First-principles data

When tetragonal AlCuHg2Te4 (I-4, No. 82) (temperature: 300, bands: hse06, carriers: holes, doping: 19) is calculated with AMSET without the carriers' screening of phonons (r²SCAN's bands fitted to HSE06's, with spin-orbit coupling), the p-type Seebeck coefficient S (10¹⁹ cm⁻³, 300 K, AMSET) is 264 uV/K, the AMSET power factor S²σ at optimal hole doping at 300 K is 9.0 μW/(cm K²), the maximum p-type power factor along the best axis at 300 K from AMSET is 9.1 μW/(cm K²), the p-type power factor anisotropy at 300 K (AMSET, best-axis peak over worst-axis value at the same doping) is 1.0 and the ZT_max (p-type, T = 300 K, κph assumed) is 0.22.
When MoTeSe (P-3m1) is calculated with AMSET without the carriers' screening of phonons (r²SCAN's bands fitted to HSE06's, with spin-orbit coupling), the p-type Seebeck coefficient S (10¹⁹ cm⁻³, 300 K, AMSET) is 378 uV/K, the polar optical phonon scattering rate of holes in the pure crystal at 300 K is 7.9 per ps and the ratio of POP to total scattering rate for holes in the pristine crystal at T = 300 K is 45 %.
We ran AMSET without the carriers' screening of phonons (r²SCAN's bands fitted to HSE06's, with spin-orbit coupling) on corundum-type indium sulfide (temperature: 300, bands: hse06, carriers: holes, doping: 19) and found that its p-type Seebeck coefficient S (10¹⁹ cm⁻³, 300 K, AMSET) is 385 uV/K, its AMSET power factor S²σ at optimal hole doping at 300 K is 9.5 μW/(cm K²), its maximum p-type power factor along the best axis at 300 K from AMSET is 11.0 μW/(cm K²), its p-type power factor anisotropy at 300 K (AMSET, best-axis peak over worst-axis value at the same doping) is 1.4 and its ZT_max (p-type, T = 300 K, κph assumed) is 0.25.